DFT results

Within TASK, interstitial H near the interface of Al2O3 on cation-terminated In0.5Ga0.5As(001) (4.3 Å into the In0.5Ga0.5As from interface 1, the upper cation-terminated (001) face of In0.5Ga0.5As against Al2O3, bonded to 1 As at charge +1, bonded to 1 Ga at charge -1) (remark: one site in one model; its depth differs with its charge; the same calculation in HSE06 missed its lab check) is found to have a +1/-1 trap level above the In0.5Ga0.5As valence band edge of 0.61 eV.